First-principles data

* Ga2TeS2 (space group Cc), S on Ga's site, site 4a at 0 0.07 0: r²SCAN+rVV10 with HSE06 band edges number of unpaired spins in charge state +1 0.00, number of unpaired spins in charge state 0 1, number of unpaired spins in charge state -1 0.00, number of unpaired spins in charge state -2 1, number of unpaired spins in charge state -3 0.00
* AuAsO4 (space group C2/c, No. 15), V_O defect, 8f site, fractional coordinates 0.18, 0.09, 0.78: r²SCAN with HSE06 band edges (remark: further charges may be stable) number of unpaired spins in charge state 0 0.00, number of unpaired spins in charge state -1 1
* 15R-zinc(II) sulfide, Li_Zn defect, Wyckoff position 3a (0, 0, 0): r²SCAN with HSE06 band edges (remark: further charges may be stable) number of unpaired spins in charge state 0 1, number of unpaired spins in charge state -1 0.00
* Hg2BeTe3 (space group Cmc21, No. 36), Te_Hg defect: r²SCAN+rVV10 with HSE06 band edges (remark: further charges may be stable) number of unpaired spins in charge state +2 0.00, number of unpaired spins in charge state +1 1, number of unpaired spins in charge state 0 0.00, number of unpaired spins in charge state -2 0.00
* Sr2BiScO6 (space group P21/c, No. 14), Sr_Sc defect: r²SCAN with HSE06 band edges (remark: further charges may be stable) number of unpaired spins in charge state +1 0.00, number of unpaired spins in charge state 0 1, number of unpaired spins in charge state -1 0.00
* iodosyl sulfate (SI2O6) (space group C2/c, No. 15), V_O defect, 8f site, fractional coordinates 0.22, 0.49, 0.14: r²SCAN+rVV10 with HSE06 band edges number of unpaired spins in charge state 0 0.00, number of unpaired spins in charge state -1 1, number of unpaired spins in charge state -2 0.00
* skutterudite Co2Ge3S3, V_Ge defect, 18f site, fractional coordinates 0.01, 0.84, 0.34: r²SCAN with HSE06 band edges (remark: further charges may be stable) number of unpaired spins in charge state -1 3, number of unpaired spins in charge state -2 2, number of unpaired spins in charge state -3 1
* Li2CdSiS4 (space group Pmn21, No. 31), V_Si defect: r²SCAN with HSE06 band edges (remark: further charges may be stable) number of unpaired spins in charge state +2 0.00, number of unpaired spins in charge state +1 1, number of unpaired spins in charge state 0 0.00, number of unpaired spins in charge state -2 0.00, number of unpaired spins in charge state -4 0.00
* YF3 (space group P63/m), interstitial Li: r²SCAN with HSE06 band edges (remark: further charges may be stable) number of unpaired spins in charge state +1 0.00, number of unpaired spins in charge state 0 1
* Mg2GeSe4 (space group Pnma), Sb on Ge's site: r²SCAN with HSE06 band edges number of unpaired spins in charge state +1 0.00, number of unpaired spins in charge state 0 1, number of unpaired spins in charge state -1 0.00
* RbZn2(BO3)Cl2 (space group R32, No. 155), V_Zn defect: r²SCAN with HSE06 band edges number of unpaired spins in charge state +2 0.00, number of unpaired spins in charge state 0 0.00, number of unpaired spins in charge state -1 1, number of unpaired spins in charge state -2 0.00
* Ba2Hf3O8 (space group C2/m, No. 12), vanadium incorporated on the hafnium sublattice, Wyckoff position 4h (0, 0.26, 0.5): r²SCAN with HSE06 band edges number of unpaired spins in charge state +1 0.00, number of unpaired spins in charge state 0 1, number of unpaired spins in charge state -1 2, number of unpaired spins in charge state -2 3